Simulation summary

trigonal Ti3S5Te (space group P3m1), Sb-on-Te substitution, sublattice concentration 1/4 by HSE06+D3(BJ) => ΔE_sub 0.90 eV
trigonal ordered Ga0.625Al0.375Te0.375Se0.625 (space group P3m1), P-on-Se substitution (site 5 of 5), sublattice concentration 1/15 by MS0 (remark: doubtful: it includes the strain energy of another functional's geometry) => ΔE_sub 1.58 eV